Simulation summary

1. CaPbTl2Se2Br2 (R3m): TPSS theoretical band gap 1.2 eV
2. Zr4S2Se5Te (P3m1, trigonal), ε_biax = -0.75% in the (0001) plane: r²SCAN+D3(BJ) cell length a 3.748 Å, c-axis lattice parameter 24.79 Å, calculated density 5.239 g/cm³, average nearest-neighbor distance ⟨dNN⟩ 2.658 Å, minimum first-shell distance around Se 2.653 Å, longest center-to-vertex distance in the Se coordination polyhedron 2.698 Å
3. Y4PbPTe2 (Imma): LDA (remark: doubtful: it includes the strain energy of another functional's geometry) formation energy from the elements -1.2 eV per atom
4. Pt7Ni (Fm-3m, cubic), (001)-layered antiferromagnetic order: BEEF-vdW density of states within about 0.4 eV of the Fermi energy 1.530 states/eV per atom, largest single-site spin moment (m_max) 0.660 μ_B
5. Na2ScTiO4 (P2/m, monoclinic): PBEsol density of states within about 0.2 eV of the Fermi energy 0.371 states/eV per atom, spin polarization near EF 65.22 %, largest single-site spin moment (m_max) 0.690 μ_B
6. GdAgOSe (P4/nmm, tetragonal): SevenNet-0 (machine-learned potential) Hill-averaged shear modulus GH 31.42 GPa, Young's modulus (Voigt–Reuss–Hill average) 83.10 GPa, elastic constant C11 148.8 GPa, elastic constant C12 69.47 GPa, elastic constant C13 53.44 GPa, elastic constant C33 86.52 GPa
7. Cd6S5Se (P31m): vdW-DF-cx hole effective mass (harmonic mean over directions) 0.320 m₀
8. LiGe2P3 (Cc, monoclinic): PBEsol+D3(BJ) theoretical band gap 0.5 eV
9. CO2 (P42/mnm), at 1.5 GPa: r²SCAN+D3(BJ) me* 0.74 m₀
10. MnCoAl2 (P4/mmm, tetragonal): PBEsol element-resolved orbital moment for the most magnetic element 0.021 μ_B
11. CoPt3Ni2Si3 (Imm2, orthorhombic), +1.5% [001] uniaxial strain: HISS theoretical band gap 0.0 eV
12. HfW2O8 (P-3m1): HSEsol me* 0.79 m₀
13. Ag7Ni2Sn2Sb (P-3m1), at 12 GPa: r²SCAN cell length a 4.478 Å, c-axis lattice parameter 11.10 Å, calculated density 10.62 g/cm³, average nearest-neighbor distance ⟨dNN⟩ 2.705 Å, average Ag-site bond length (first coordination sphere) 2.918 Å
14. Zr2AgAuZn4 (Amm2, orthorhombic): PBEsol density of states within about 0.2 eV of the Fermi energy 0.473 states/eV per atom
15. WMoRuCo5 (P1): HSE06 (remark: doubtful: it includes the strain energy of another functional's geometry) energy difference ΔE with respect to the Amm2 ordered configuration -0.834 meV/atom
16. SnGeSi3 (C2/m, monoclinic): MACE-MPA-0 (machine-learned potential) elastic Debye temperature θD 341.6 K